Simulation summary

Task: estimate the DFT-r2SCAN result for orthorhombic Cu<sub>3</sub>Co<sub>4</sub>Ni<sub>5</sub> (space group Pmm2).
Answer: volume 11 Å³ per atom

Task: estimate the DFT-HSE06 result for rhombohedral CdHg<sub>2</sub>Zn<sub>2</sub>S<sub>5</sub> (space group R3m).
Answer: volume 23 Å³ per atom

Task: estimate the rVV10 result for C2H6Hg (space group P21/c) (at 0.5 GPa).
Answer: volume 10 Å³ per atom

Task: estimate the r2SCAN+D3(BJ) result for orthorhombic SiI<sub>3</sub>F (space group Pnma) (at 4.5 GPa).
Answer: volume 29 Å³ per atom

Q: What does MACE-MPA-0 (machine-learned potential) give for hexagonal BaMoSe<sub>3</sub> (space group P6<sub>3</sub>/mmc) (at 3 GPa)?
A: The volume is 24 Å³ per atom.

Q: What does DFT-HSE06 give for tetragonal La<sub>3</sub>Pt<sub>2</sub>N<sub>3</sub>P<sub>2</sub> (space group I4/mmm)?
A: The volume is 17 Å³ per atom.

Task: estimate the LDA+U result for rhombohedral KBiSn<sub>2</sub>O<sub>6</sub> (space group R3).
Answer: volume 13 Å³ per atom

Task: estimate the DFT-r2SCAN result for tetragonal MgAu<sub>2</sub>SiS<sub>4</sub> (space group I-42m).
Answer: volume 21 Å³ per atom